First-principles data

r²SCAN+U shifted to the HSE06 gap gives rhombohedral SmUO4 (space group #166) a RI (long-wavelength limit) of 2.18, an electronic dielectric constant of 4.76, a n(589 nm) of 2.25, a long-wavelength birefringence of 0.104, a birefringence at 589 nm of 0.109 and a ν_d of 21.
r2SCAN gives triclinic V6Ga2Al (space group #2) a spectral position of the reflectivity minimum of 470 nm and a R at the reflectance dip of 53 %.
r2SCAN predicts that monoclinic Zr2RhAu6 (space group #12) has a per-atom electron population of the occupied Zr(4d) states of 3.0, an occupied Zr 4d band centre relative to E_F of -3.31 eV, a per-atom electron population of the occupied Rh(4d) states of 8.4, an occupied Rh 4d band centre relative to E_F of -2.81 eV, a per-atom electron population of the occupied Au(5d) states of 9.6 and an occupied Au 5d band centre relative to E_F of -5.02 eV.
r2SCAN predicts that orthorhombic Y2In3 (space group #64) has an absorption cross section per particle volume (C_abs/V) for a small sphere immersed in water, 400 to 700 nm of 15 μm²/μm³ and an absorption cross section per particle volume (C_abs/V) for a small sphere immersed in water, 700 to 1350 nm of 5.8 μm²/μm³.